First-principles data

the reaction of [Hf(C5H7O2)(OH)3(H2O)] with C5H8O2 in water to give [Hf(C5H7O2)2(OH)2(H2O)] and H2O (ligand, in any protonation state: acetylacetonate) was studied in ωB97M-V/C-PCM//B3LYP-D4 with no outer waters (remark: not checked against measurements, and ωB97M-V/SMD's mean absolute error on binding constants is 9.3 log units), where its log Keq at 25 °C equals 4.3.
Within ωB97M-V/SMD//B3LYP-D4 with no outer waters, the addition of neutral H4SiO4 to [Sb(H3SiO4)(OH)2] yielding [Sb(H3SiO4)2(OH)(H2O)] in aqueous medium (ligand, in any protonation state: silicate) (remark: not checked against measurements, and ωB97M-V/SMD's mean absolute error on binding constants is 9.3 log units) is found to have a log Keq at 25 °C of -0.6 and a standard Gibbs free energy of reaction at 25 °C of 3.5 kJ mol⁻¹.